Calculated properties

## MgTi₂S₄ [R3m]
r2SCAN+rVV10 results
remark: the magnetic order is undecided
largest atomic moment: 0.77 μB
magnetisation: 0.00 T
size of the spin polarisation at Fermi level: 0.0 %
lead of parallel spins over the best other order: 0.0 meV per magnetic atom

## LuSiB [P-6m2]
r²SCAN results
magnetic moment: 0.0 μB/atom

## NpTe₂ [P4/nmm]
r2SCAN+rVV10 results
volume: 30 Å³/atom

## cadmium indium selenide (CdIn₂Se₄) [P4̄2m]
HSEsol results
formation energy: -0.7 eV/atom